Calculated properties

Formula, System, Theory, Remark, Result
otherwise H-covered Si(001)-2×1 with unrebonded SB steps, "reaction C2H2(g) → C2H2* (addition to dangling bonds; one C atom bonds to each site) at two neighbouring atoms of a step's edge (bare Si and bare Si), 4.73 nm² cell", r2SCAN+rVV10, -, "C-Si distance at the transition state (a bond that the reaction forms, shorter of two) 1.91 Å; C-Si distance at the transition state (a bond that the reaction forms, longer of two) 3.13 Å; lower bound on the transition state's imaginary frequency 463 cm-1"
a-SiO2 with a surface OH coverage of 4.1 per nm², "reaction hexyne → C6H10(HO)* (in which the surface's Si-O bond parts, with what it took from the surface in brackets; hexyne = 3-hexyne), simulation cell cross-section 1.45 nm²", r2SCAN+rVV10, one patch of a glass that a learned potential made; the slab has a lower form, C-Si distance at the transition state (a bond that the reaction forms) 2.04 Å; C-O distance at the transition state (a bond that the reaction forms) 1.89 Å; Si-O distance at the transition state (a bond that the reaction breaks) 1.75 Å; lower bound on the transition state's imaginary frequency 294 cm-1
bare W(110) surface, "reaction SiMe3(NHSiMe3) → Si2C5H16N* + CH3* (SiMe3(NHSiMe3) = hexamethyldisilazane), simulation cell cross-section 1.13 nm²", r2SCAN+rVV10, -, C-Si distance at the transition state (a bond that the reaction breaks) 1.95 Å; lower bound on the transition state's imaginary frequency 98 cm-1
otherwise H-covered 3C-SiC(001)-2×1, "reaction C2H2(g) → C2H2* (addition to dangling bonds; one C atom bonds to each site) at the two atoms of one dimer (bare Si and bare Si), periodic surface cell, 1.52 nm²", r2SCAN+rVV10, the saddle may be that of another motion, "C-Si distance at the transition state (a bond that the reaction forms, shorter of two) 1.87 Å; C-Si distance at the transition state (a bond that the reaction forms, longer of two) 4.29 Å; lower bound on the transition state's imaginary frequency 59 cm-1"